| compound | symmetry | method | lowest ω$_{opt}$(Γ) (< 0 if imaginary) [cm⁻¹] |
|---|---|---|---|
| hafnium ruthenium zinc germanide HfRu$_4$Zn$_2$Ge | P4/mmm, #123 | PET-OMat-S (machine-learned potential) | 82.81 |